First-principles data

Crystal; Case; Functional; Remark; Fermi energy, from the orthorhombic Hf₀.₅Zr₀.₅O₂ VBM, at which charge states 0 and -1 are equally stable [eV]; Fermi energy, from the orthorhombic Hf₀.₅Zr₀.₅O₂ VBM, at which charge states -1 and -2 are equally stable [eV]
vacant O site near the interface of orthorhombic-phase Hf₀.₅Zr₀.₅O₂(100) on amorphous SiO₂; site 1.8 Å inside orthorhombic Hf₀.₅Zr₀.₅O₂, counted from interface 2, coordinated to 1 Hf and 2 Zr; TASK; "one site in one model; a metastable level in HSE06; the same calculation in HSE06 missed its lab check"; 4.62; 4.41